DFT results

Q: What does r2SCAN, at 0 K, by one route give for monoclinic MnO2H (Cm)?
A: The spontaneous polarisation is 36.7 μC/cm².

Q: What does r2SCAN meta-GGA give for trigonal BiAu2I (P3m1)?
A: The energy of formation is 0.03 eV/atom.

Task: estimate the r2SCAN+U result for triclinic Cr3Li5O8 (P1).
Answer: density 3.94 g/cm³ and energy above competing phases 26 meV/atom

Task: estimate the r2SCAN meta-GGA result for monoclinic Pd11Fe4Ce (C2/m).
Answer: density 10.56 g/cm³, energy above competing phases 42 meV/atom, cohesive energy 4.52 eV/atom and states at Fermi level 0.50 per eV per atom